HSE06 ΔSCF on r2SCAN+rVV10 geometries gives a surface Hf atom (bonded to 6 O, and to O of the adsorbate; 1.9 Å below the adsorbate-free surface's top heavy atom) beside reacted hexafluoroacetylacetone (enol) (split into C5HF6O2 (on Hf) and H (on O)) on hydroxylated monoclinic (1̄11) HfO₂ with surface densities of 2.3 × 10¹⁴ cm⁻² terminal OH, 2.3 × 10¹⁴ cm⁻² bridging OH and 2.3 × 10¹⁴ cm⁻² H₂O (adsorbed at a surface density of 0.76 × 10¹⁴ per cm²) (remark: its lab check passed, but had no case like this; other products may be lower; less sure for a transition metal in a compound) an E_B(Hf 4f7/2) − E_B(substrate Hf 4f7/2) of 0.53 eV.